{"compound": "rhombohedral FeCo3Se8", "space_group": "R-3", "system": "j: 0.4, double counting: fixed, kelvin: 600", "method": "PBEsol+DMFT at 600 K with J = 0.4 eV and a fixed double counting, paramagnetic", "band gap of the paramagnetic state from DMFT [eV]": 0.0, "m*/m_band (DMFT)": 1.7, "Sommerfeld coefficient γ per formula unit from DMFT [mJ/(mol K²)]": 48.8, "max. long-lived local moment mz (DMFT, PM phase) [Bohr magnetons]": 0.5, "largest DMFT instantaneous local moment m_inst along the spin quantisation axis [Bohr magnetons]": 1.43}
{"compound": "hexagonal CrTiAs", "space_group": "P-62m", "system": "double counting: fixed, kelvin: 600", "method": "PBEsol+DMFT at 600 K with a fixed double counting, paramagnetic", "band gap of the paramagnetic state from DMFT [eV]": 0.0, "m*/m_band (DMFT)": 2.5, "Sommerfeld coefficient γ per formula unit from DMFT [mJ/(mol K²)]": 16.4, "local magnetic moment at long times in dynamical mean-field theory [Bohr magnetons]": 1.5, "DMFT instantaneous local magnetic moment [Bohr magnetons]": 2.51}